N vacancy close to the Si(001)/Si4O5N2 interface (1.0 Å into the amorphous Si4O5N2 from interface 2, at a site bonded to 3 Si) was studied in TASK (remark: one site in one model; shallow levels aren't counted; the defect moves or rebonds away from this site), where its energetically favored charge state with E_F at the VBM of silicon equals 1 e and its most stable charge state for a Fermi level at the Si conduction-band edge equals 0.00 e.
Within PBEsol with a finer k-mesh on r2SCAN+rVV10 geometries, a shorted capacitor of (0001)-oriented wurtzite-type AlN with (001)-oriented, NbO2-terminated SrNbO3 electrodes (8 cation planes thick, cubic perovskite SrNbO3 strained to fit the film, abrupt single-domain model) (remark: the same calculation in r2SCAN+rVV10 missed its lab check; the electrode is strained by up to 5.7%; an electrode reconstructed; includes any change in the interface's bonding) is found to have a ΔΦ_B for electrons (P away from electrode − P toward electrode) of 0.37 eV.
Within rev-vdW-DF2, an ordered monolayer of the thiol C10H5F17S (R-SH → RS* + H*, R = 1H,1H,2H,2H-perfluorodecyl, H* on a surface anion) on pristine (001) facet of monoclinic-phase WO3 (1.84 molecules per nm², 1 per cell) (remark: not checked against measurements; protons moved, so the layer isn't quite the equation's product) is found to have a reaction energy per molecule relative to the uncoated surface and gas-phase molecules (negative = favorable) of -1.65 eV and an energy change per unit area on reaction of the gas with the uncoated surface (negative if energy is released) of -3.0 eV/nm².
Within r2SCAN-D4//ωB97X-D3(BJ), the reactant complex of the gas-phase ligand exchange NbH3Cp2 + Al(CH3)3 → NbH2(CH3)Cp2 + AlH(CH3)2 (singlet) (remark: not checked against measurements) is found to have a relative enthalpy ΔH at 298 K (isolated reactants taken as zero) of -68.2 kJ/mol.
Within HSE06, •Si≡(Ge,O,Si) dangling bond near the interface of the HfO2/SiO2/Si0.5Ge0.5(001) stack with the Si0.5Ge0.5 strained to Si (0.4 Å into the Si0.5Ge0.5 from interface 4, the lower (001) face of Si0.5Ge0.5 against SiO2, total charge +1, reaction: Si-H + H in a bond of the channel → bare Si + H2) (remark: one path at one site in one model; this method missed its lab check) is found to have a forward reaction barrier of 1.22 eV, a barrier height for the reverse reaction of 0.89 eV and a reaction energy of 0.33 eV.
Within PBE0-D3(BJ), the gas-phase reaction GaMe2(nPr) → GaHMe2 + propene (remark: not checked against measurements) is found to have a reaction enthalpy at 298 K of 112.2 kJ/mol and a ΔS of reaction at T = 298 K and p = 1 bar of 156 J/(mol K).
rutile-structured TiO2 with 2 aluminum substituted for titanium and 1 missing oxygen atom per 12 formula units (lowest arrangement found, stress-free, space group Pm, the ideal rutile cell's axes a ≤ b) was studied in r2SCAN+rVV10 (remark: not checked against measurements), where its a equals 4.557 Å, its b-axis length equals 4.557 Å, its unit-cell dimension c equals 2.944 Å, its volume per f.u. equals 30.56 Å³ and its maximum deviation from 90° of the angles between lattice vectors equals 1.3 degrees.
An ordered alloy with Sn substituting for 1 of 16 Si atoms in Si (space group Fd-3m) (neutral Si15Sn cell of symmetry F-43m, in shear on (111) along [11-2], other stresses relaxed) was studied in r²SCAN, where its deformation energy (21% strain in shear) equals 124.8 meV/atom, its deformation energy (24.5% strain in shear) equals 160.0 meV/atom, its deformation energy (28% strain in shear) equals 197.4 meV/atom, its deformation energy (31.5% strain in shear) equals 236.3 meV/atom, its deformation energy (35% strain in shear) equals 275.7 meV/atom and its deformation energy (38.5% strain in shear) equals 314.7 meV/atom.